DFT results

ordered K₀.₅Na₀.₅AlSb₄ (P2₁/m, monoclinic)
functional: r2SCAN+rVV10
incompressibility: 26 GPa

RuC (F-43m), temperature: 300
functional: r2SCAN
lattice thermal conductivity along the most conductive direction at room temperature (BTE, r2SCAN): 133.06 W m⁻¹ K⁻¹
isotopically pure average lattice thermal conductivity at room temperature (r2SCAN, BTE): 168.26 W m⁻¹ K⁻¹
4ph scattering rate Γ_4ph normalised by the total rate for heat-carrying modes at room temperature (BTE with r2SCAN force constants): 7.0 %
phonon MFP at 50% of cumulative κ_L at room temperature from the Boltzmann transport equation with r2SCAN: 204.9 nm
lattice thermal conductivity along the a axis at room temperature from the Boltzmann transport equation with r2SCAN: 133.06 W m⁻¹ K⁻¹
lattice contribution to the thermal conductivity along b at room temperature (Boltzmann transport, r2SCAN meta-GGA): 133.06 W m⁻¹ K⁻¹

BaWS4 (I41/a)
functional: the Bethe-Salpeter equation (on r2SCAN's bands)
BSE binding energy of the lowest singlet exciton: 0.666 eV
ΔE_ST: 170.1 meV
polarization-maximized oscillator strength of the lowest bright excitonic transition: 1.5 per nm³
first bright exciton's total oscillator strength: 0.51 per nm³
E(first non-dark singlet) − E(S_1): 189 meV
energy spacing from the lowest singlet (S_1) to the first bright excitonic state: 189 meV

Sc₂SnTe(101̄4) surface (R3̄m, rhombohedral)
functional: r2SCAN+rVV10
WF: 4.14 eV

GaAlF4 (Cc)
functional: an optimally tuned hybrid (PBE-based)
tuned short-range exact-exchange mixing parameter: 46.9 %
Wannier function spread (tuning orbital): 3.87 Å²

CaO₃V (Pnma, orthorhombic)
functional: r2SCAN+U
shear elastic modulus: 43 GPa
Young's modulus: 111 GPa

As₂FeMn₅Se₂ (P4mm, tetragonal)
functional: r2SCAN
shear elastic modulus: 18 GPa
Young's modulus: 44 GPa

VO (vanadium(II) oxide) (P6₃/mmc, hexagonal)
functional: HSEsol
computed bandgap energy: 3.08 eV

Cd2SeS (Pmc21)
functional: r2SCAN
computed bandgap energy: 1.32 eV

CsF₁₄H₇Li₄Mg₆Rb₄ (Cmmm, orthorhombic)
functional: the Bethe-Salpeter equation (on r2SCAN's bands)
BSE binding energy of the lowest singlet exciton: 1.167 eV
ΔE_ST: 1532.4 meV
E(first non-dark singlet) − E(S_1): 0.000 meV

AgGaHg₂Te₄ (I4̄, tetragonal)
functional: HSE06+D3
computed bandgap energy: 0.62 eV

MgP₂Si₃ (I4̄m2, tetragonal)
functional: r2SCAN
volume per atom: 20.7 A^3/atom